(11-20)-oriented rhombohedral GaAl4AsSb4 surface (space group R3m), thickness t = 8.6 Å / r2SCAN / conduction band minimum below the vacuum level: 4.05 eV
(010)-oriented monoclinic Pb3S2Se surface (space group P21/m), thickness t = 12.0 Å / r2SCAN / conduction band minimum below the vacuum level: 3.01 eV
(110)-oriented orthorhombic Cu2HgSiS2Se2 surface (space group Fmm2), thickness t = 13.9 Å / rMS-RPBEl / conduction band minimum below the vacuum level: 5.19 eV
(100)-oriented tetragonal Cd5SSe4 surface (space group I-4), thickness t = 9.5 Å / PBEsol / conduction band minimum below the vacuum level: 4.66 eV
SnWMoS6, neutral S vacancy (next to 1 Sn and 2 W) in a sheet, 27-atom cell / r2SCAN / conduction band minimum below the vacuum level: 4.97 eV
Cd2SnGeP4 (space group I-4), (100) surface, 8.7 Å film / HSE06 / conduction band minimum below the vacuum level: 3.94 eV
AcFBrI, chlorine replacing fluorine in a sheet, substituted fraction x = 1/9 / HISS / conduction band minimum below the vacuum level: 2.73 eV
(100)-oriented orthorhombic Ga5N2P3 surface (space group Imm2), thickness t = 3.6 Å / LDA / conduction band minimum below the vacuum level: 3.80 eV
(11-20)-oriented trigonal InGa2AlP4 surface (space group P3m1), thickness t = 3.9 Å / HSE06 / conduction band minimum below the vacuum level: 3.50 eV
orthorhombic MoSSe (space group Pmmn), ultrathin sheet, 1-layer / r2SCAN+D3(BJ)-ATM / conduction band minimum below the vacuum level: 4.17 eV
monoclinic In8Te2Se3S3 (space group Cm), ultrathin sheet, 1-layer / HISS (remark: doubtful) / conduction band minimum below the vacuum level: 3.94 eV
Hf2Zr3S7Se3, Ti substituting for Hf (next to 2 S and 4 Se) in a sheet, 1 in 4 / PBEsol (remark: doubtful: it relaxed to a cell whose proportions differ from the given one's by over 8%) / conduction band minimum below the vacuum level: 5.37 eV
BaVRuO6 (space group P312), (11-20) surface, 5.1 Å film / HSE06 (remark: not the ground state) / conduction band minimum below the vacuum level: 4.12 eV
(010)-oriented monoclinic Sc2Ge2Se5 surface (space group Cm), thickness t = 5.5 Å / PBEsol / conduction band minimum below the vacuum level: 3.61 eV
hexagonal LaHBr2 (space group P63/mmc), ultrathin sheet, N = 2 layers / rev-vdW-DF2 / conduction band minimum below the vacuum level: 3.50 eV
monoclinic tritin tetroxide (space group P21/c), ultrathin sheet, 1-layer / r2SCAN+D3(BJ) / conduction band minimum below the vacuum level: 2.38 eV
(100)-oriented tetragonal rubidium copper trichloride surface (space group I4/mmm), thickness t = 13.6 Å / LDA / conduction band minimum below the vacuum level: 6.34 eV
IrPTe (space group P213), (001) surface, 6.0 Å film / r2SCAN / conduction band minimum below the vacuum level: 4.50 eV
Li6AsSb (space group P-6m2), (11-20) surface, 11.2 Å film / PBEsol / conduction band minimum below the vacuum level: 3.44 eV
(001)-oriented tetragonal K2CdSnS4 surface (space group I-42m), thickness t = 13.4 Å / HSE06 / conduction band minimum below the vacuum level: 5.27 eV
(11-20)-oriented rhombohedral Hg3ZnSe2Te2 surface (space group R3m), thickness t = 6.6 Å / GAM / conduction band minimum below the vacuum level: 4.16 eV
ZrS2Br2, sheet / PBEsol / conduction band minimum below the vacuum level: 4.59 eV
CdHgTe2, (001)-oriented slab, roughly 12 angstroms thick, using the ordered phase's crystallographic axes / WC / conduction band minimum below the vacuum level: 3.77 eV
tetragonal Cu2CrS4 (space group P-42m), ultrathin sheet, N = 2 layers / LDA / conduction band minimum below the vacuum level: 5.41 eV
YScCTe (space group P63mc), (11-20) surface, 3.7 Å film / r2SCAN / conduction band minimum below the vacuum level: 2.61 eV
monoclinic Ga6Se5S (space group Cm), ultrathin sheet, N = 2 layers / PBEsol+D3(BJ) (remark: doubtful) / conduction band minimum below the vacuum level: 3.88 eV
(110)-oriented zinc-blende cadmium selenide surface (space group F-43m), thickness t = 8.6 Å / PBE0@PBE / conduction band minimum below the vacuum level: 3.82 eV [experiment: CdSe (P63mc): electron affinity 4.95 eV (approximate value)]
(010)-oriented orthorhombic InAlS2 surface (space group Ima2), thickness t = 18.0 Å / LDA / conduction band minimum below the vacuum level: 3.80 eV
CsHg2GaSe4, (001)-oriented slab, roughly 9 angstroms thick, using the ordered phase's crystallographic axes / HISS / conduction band minimum below the vacuum level: 3.48 eV
(100)-oriented tetragonal Ba2CuGe2O7 surface (space group P-421m), thickness t = 8.5 Å / r2SCAN / conduction band minimum below the vacuum level: 3.21 eV
(100)-oriented monoclinic Ga2AsSb surface (space group P21), thickness t = 7.6 Å / PBEsol / conduction band minimum below the vacuum level: 4.20 eV
K2GeF6 (space group Fm-3m), (110) surface, 5.8 Å film / GAM / conduction band minimum below the vacuum level: 1.90 eV